DFT results

With DFT-PBEsol, we obtain for Cl6 Cs1 In1 Tl2 in R3, No. 146 a CBM effective mass of 1.66 m₀.
With DFT (LDA), we obtain for As1 S4 Sc1 in P-1, No. 2 a CBM effective mass of 0.68 m₀.
Calculations on Ge1 Hf1 Mg1 O5 in Cmc2<sub>1</sub>, No. 36 with DFT-PBEsol yield a CBM effective mass of 0.49 m₀.
Calculations on ZnAl2SnAs4 in I-42m with DFT-r2SCAN (remark: doubtful) yield a CBM effective mass of 0.10 m₀.
Calculations on zinc metasilicate in Amm2, No. 38 with mBJ yield a CBM effective mass of 0.49 m₀.
With PBEsol+D3(BJ), we obtain for ordered GaP<sub>0.2</sub>As<sub>0.8</sub> in I-4m2, No. 119 a CBM effective mass of 0.05 m₀.
With DFT-PBEsol, we obtain for Br6 Cs1 Ir1 K1 Rb1 in F-43m, No. 216 a CBM effective mass of 0.57 m₀.
With DFT-r2SCAN, we obtain for KAgZnSeS in P-1 a CBM effective mass of 0.32 m₀.